Simulation summary

formula  case  theory  remark  E_t − E_v (+1/0), In0.5Ga0.5As [eV]  E_C − E_t (+1/0, In0.5Ga0.5As) [eV]  (+1/0) charge transition level above the VBM of amorphous Al2O3 [eV]  separation between the amorphous Al2O3 conduction-band edge and the +1/0 trap level, E_C − E_t [eV]
As vacancy near the interface of Al2O3 on As-terminated In0.5Ga0.5As(001)  1.1 Å into the In0.5Ga0.5As from interface 1, the upper As-terminated (001) face of In0.5Ga0.5As against Al2O3, at a site bonded to 1 Al + 1 Ga + 1 In  HSE  one site in one model; one charge is only metastable; not converged with the cell's size; a charge may be bound only by the small cell; this method missed its lab check  0.94  -0.42  5.01  0.43